DFT results

With optB88-vdW on rev-vdW-DF2 geometries, we obtain for an ordered monolayer of the thiol C11H24OS (R-SH → RS* + ½ H2, R = 11-hydroxyundecyl) on Ru(0001) (clean surface) (remark: this kind of calculation missed its lab check) a packing density with the lowest energy per molecule among 3.97, 4.54 and 5.29 of 4.54 molecules/nm².